DFT results

ScZn17Al (space group R3m, No. 160) by r2SCAN meta-GGA -> volume-normalised absorption cross-section of a small spherical particle in water over 400–700 nm 7.7 μm²/μm³, volume-normalised absorption cross-section of a small spherical particle in water over 700–1350 nm 2.9 μm²/μm³